When a NiAgCu4(010) slab (Cm) (3.7 Å thick film) is calculated with DFT (PBE), the work function is 4.67 eV.
We ran DFT (PBEsol) on the (100) surface of CuMnAs (P4/nmm) (8.9 Å film) (remark: not the ground state) and found that its work function is 4.49 eV.
Experimentally, HfN (Fm-3m) has a work function of 3.7 eV. We ran r2SCAN+SOC on a B1 HfN(110) slab (12.7 Å thick film) and found that its work function is 3.65 eV.
We ran DFT (PBE) on a (100) thin film of Fe4Co (thickness ≈ 11 Å, indexed as {211} in the underlying cubic cell, Ru substituted for the outermost Fe) and found that its work function is 4.70 eV.
We ran DFT (PBEsol) on a L12 Ag3Au(111) slab (Pm-3m) (7.0 Å thick film) and found that its work function is 4.85 eV.
When a ScBN2(001) slab (C2/m) (4.9 Å thick film) is calculated with DFT (PBEsol), the work function is 4.67 eV.
When the (110) surface of VFe2Co (P4/mmm) (4.0 Å film) is calculated with DFT (PBEsol) (remark: doubtful), the work function is 4.85 eV.
When Nb3B2 (P4/mbm) is measured, the work function is 3.35 eV (extrapolated to 0 K from linear high-temperature dependence). We ran DFT (PBEsol) on the (100) surface of Nb3B2 (P4/mbm) (9.2 Å film) and found that its work function is 3.99 eV.
We ran DFT-LDA on a TiNbC2(10-10) slab (R-3m) (5.4 Å thick film) and found that its work function is 3.99 eV.
When the (100) surface of IrPdGe (P4/nmm) (9.7 Å film) is calculated with DFT (PBE), the work function is 4.91 eV.
We ran DFT (PBE) on a TaW2(10-10) slab (P-3m1) (7.9 Å thick film) and found that its work function is 4.26 eV.
When a (010) thin film of PbGeO4 (~10 Å thick ({110} of the parent tetragonal lattice), outermost O replaced by S) is calculated with DFT (PBE), the work function is 6.18 eV.
We ran DFT (r2SCAN) on the (100) surface of LuNi2B2C (I4/mmm) (5.1 Å film) and found that its work function is 4.29 eV.
We ran PW91 on a two-dimensional structure of C and found that its work function is 4.30 eV.
When a WMo5(100) slab (C2/m) (11.5 Å thick film) is calculated with rev-vdW-DF2, the work function is 4.39 eV.
We ran WC on a ScInN2(10-10) slab (R-3m) (4.7 Å thick film) and found that its work function is 3.49 eV.
When the (001) facet of iridarsenite (IrAs2) (5.7 Å thick film) is calculated with DFT (PBEsol), the work function is 4.80 eV.
Experiment gives RuO2 (tetragonal, P42/mnm) a work function of 5.2 eV. When a RuO2(001) slab (P42/mnm) (6.2 Å thick film) is calculated with DFT (PBE), the work function is 4.53 eV.
We ran PBE+D3(BJ) on a two-dimensional structure of In2Te3 (R-3m) (3 monolayers) and found that its work function is 5.22 eV.
When a TaNbC2(10-10) slab (P-3m1) (10.8 Å thick film) is calculated with DFT (PBEsol), the work function is 4.64 eV.
We ran DFT-LDA on a TaWGe2Si2(010) slab (Amm2) (9.3 Å thick film) and found that its work function is 4.56 eV.
When a (0001) film of Co (about 14 Å thick, with Rh for the outermost Co) is calculated with DFT (PBE), the work function is 5.18 eV.
When a HfZrC2(11-20) slab (R-3m) (6.6 Å thick film) is calculated with DFT (PBE), the work function is 3.20 eV.
When a two-dimensional structure of Ta3NbS8 (P-3m1) (1 monolayer) is calculated with r2SCAN+SOC, the work function is 5.27 eV.
When a RuSeTe(100) slab (Pmn21) (3.9 Å thick film) is calculated with DFT (PBE), the work function is 4.77 eV.
We ran DFT (PBEsol) on the (010) surface of MgSb2 (P21/m) (6.1 Å film) and found that its work function is 4.06 eV.
Experiment gives SnSe (Pnma) a work function of 3.9 eV. When the (110) surface of rock-salt SnSe (Fm-3m) (10.5 Å film) is calculated with DFT-LDA (remark: doubtful), the work function is 4.30 eV.
When a two-dimensional structure of Sn3S2Te4 is calculated with SCAN (remark: doubtful), the work function is 5.25 eV.
We ran DFT (PBE) on a CoNiSi2(010) slab (Pmc21) (17.2 Å thick film) and found that its work function is 3.89 eV.
We ran DFT (PBE) on a MnFeSe2(11-20) slab (P-3m1) (7.6 Å thick film) and found that its work function is 4.88 eV.
When a D022-TiGa3(100) slab (7.5 Å thick film) is calculated with DFT (PBEsol), the work function is 4.43 eV.
When InSb (zincblende, F-43m) is measured, the work function is 4.8 eV (300 K). We ran DFT (r2SCAN) on a beta-Sn-type InSb(100) slab (17.9 Å thick film) and found that its work function is 4.27 eV.